Compound, Symmetry, System, Functional, Remark, Result
NaAlGe, P4/nmm, "(100) surface plane, slab thickness = 8.3 Å", SevenNet-l3i5 (machine-learned potential), -, E_surf 0.5 J/m2
NiCu3, Pmmm, -, PBEsol, -, average Fermi velocity 4.859 10⁵ m/s
SnMo3S8, P-6m2, "neutral tin on the sulfur site (site 3 of 4), supercell of 36 atoms", PBE+D3(BJ), -, average outward relaxation of the first-neighbor shell around the defect 0.122 angstrom; largest displacement of a host atom 0.136 angstrom
CaBe2Ge2-type LaNi2As2, -, -, PET-OMat-S (machine-learned potential), -, V/N 17 Å³ per atom
MgGeN2, P3m1, "neutral Mg vacancy, 36-atom cell, from the pure elements", PBEsol, -, defect formation enthalpy ΔH_f 6.2 eV
wurtzite zinc sulfide, P6_3mc, "neutral interstitial lithium, supercell of 36 atoms", PBEsol, -, largest displacement of a host atom 0.144 angstrom
TaW2Mo2, I4/mmm, "(110) surface plane, slab thickness = 4.5 Å", PBE, -, workfunction 4.5 eV
TiRh, P-6m2, "(11-20) surface, 5.7 Å film", PBEsol, -, "near-Fermi-level density of states (DOS, window half-width ≈ 0.2 eV) 1.051 states/eV per atom"
AgCuAl, P3m1, "(11-20) surface plane, slab thickness = 5.6 Å", PBEsol, -, mean NN distance 2.495 angstrom; film thickness (nucleus to nucleus) 4.213 angstrom; shortest interatomic distance 2.409 angstrom
TaWO4, Cmmm, "(100) surface plane, slab thickness = 3.5 Å", PBEsol, -, "near-Fermi-level density of states (DOS, window half-width ≈ 0.2 eV) 0.631 states/eV per atom"
SnGe, P3m1, "(11-20) surface, 4.3 Å film, hydrogen-capped", PBEsol, -, valence band maximum below the vacuum level 4.9 eV
Mn3Ni2Si, Fd-3m, "neutral vacant nickel site, supercell of 24 atoms", PBEsol, -, average outward relaxation of the first-neighbor shell around the defect -0.042 angstrom; largest displacement of a host atom 0.109 angstrom
GeSiN2O, Cm, "(010) surface plane, slab thickness = 7.5 Å", HSE06, -, valence band maximum below the vacuum level 7.4 eV
BaCd2Sb2, P-3m1, -, PBEsol, doubtful, "near-Fermi-level density of states (DOS, window half-width ≈ 0.2 eV) 0.042 states/eV per atom"
MgNiO2, R-3m, -, PBE, -, V/N 9 Å³ per atom
aluminum chloride, C2/m, "free-standing 2D crystal, 2-layer slab", r²SCAN+rVV10, -, calculated E_g^dir 6.047 eV
In4AlP4As, Cm, "neutral aluminum on the indium site (site 3 of 4), 30-atom simulation cell, with respect to the elemental phases", MACE-MPA-0 (machine-learned potential), -, defect formation enthalpy ΔH_f -0.7 eV
Mo2Se3Te, -, sheet, PBE0@PBE, doubtful, valence band maximum below the vacuum level 5.5 eV
V2RhCoGe2, Pmn2_1, -, PBE, -, calculated energy gap 0.0 eV
La5Y3O8H8, P-4m2, -, r²SCAN+rVV10, -, calculated energy gap 2.9 eV
ferroelectric LiTaO3, R3c, "(11-20) surface, 7.7 Å film", PBE, -, valence band maximum below the vacuum level 7.0 eV
TaPtSi2, Pmn21, "(100) surface, 3.5 Å film", PBE, -, "near-Fermi-level density of states (DOS, window half-width ≈ 0.2 eV) 0.838 states/eV per atom"
rock-salt BaO, Fm-3m, "(110) surface, 9.8 Å film", PBEsol, -, mean NN distance 2.614 angstrom; film thickness (nucleus to nucleus) 7.669 angstrom; shortest interatomic distance 2.553 angstrom
cesium tin(IV) iodide double perovskite, -, "(111) surface plane, slab thickness = 13.9 Å", PBE, -, E_surf 0.0 J/m2